Computed values

rev-vdW-DF2 on r²SCAN+rVV10 geometries gives the reaction Si-N + NH3 → Si-NH2 + H-N of one molecule with one Si-N bond in hydrogenated amorphous silicon carbonitride (SiCN:H) with 39% H (modelled as Si36N22C28H54) (at one 1.77 Å bond picked for a low transition state, with the attacked Si bonded to 3 N and 1 C, and the leaving N to 3 Si at angles of 118° and 122° to the bond) (remark: not checked against measurements; the glass is a bond-switching model) a reactant complex energy with respect to the isolated molecule and the empty glass of -0.39 eV.
rev-vdW-DF2 on r²SCAN+rVV10 geometries gives the reaction Si-CH3 + NH3 → Si-NH2 + CH4 of one molecule with one Si-CH3 bond in porous OSG (SiCOH) with CH3/Si = 2/3 (Si₂₇C₁₈O₄₅H₅₄ cell) (single typical site: bond length 1.83 Å, Si under attack with 3 O and 1 C neighbors, departing C with 3 H and 1 Si neighbors and angles to the bond of 110°, 110° and 112°) (remark: not checked against measurements; the glass is a bond-switching model) a reactant complex energy with respect to the isolated molecule and the empty glass of -0.31 eV.